We ran r²SCAN on BaCaLa2Pt [P4/mmm] and found that its EFG Vzz (Pt) is -41.6 ×10²¹ V/m² and its asymmetry parameter of the electric field gradient at Pt is 0.00.